First-principles data

With WC, we obtain for a neutral La vacancy (site 2 of 2) in LaGe3 (R-3m) (48-atom cell, Ge-rich) (remark: doubtful: it includes the strain energy of another functional's geometry) a formation energy of 0.86 eV.
Calculations on a neutral Bi vacancy in Bi2AsSe (R-3m) (28-atom cell, from the pure elements) with DFT (LDA) yield a formation energy of -0.02 eV.
With r2SCAN+rVV10, we obtain for neutral He in an interstitial position (He$_{i}$) in BaCoS$_2$O$_8$ (C2/m) (pure-element reservoirs, 36-atom supercell) (remark: doubtful: it includes the strain energy of another functional's geometry) a formation energy of 0.10 eV.
Calculations on a neutral Sb-site vacancy (VSb) (site 5 of 7) in In$_3$Ga$_2$Al$_2$Sb$_7$ (Cm) (pure-element reservoirs, 42-atom supercell) with PBEsol+D3 (remark: doubtful: it includes the strain energy of another functional's geometry) yield a formation energy of 2.24 eV.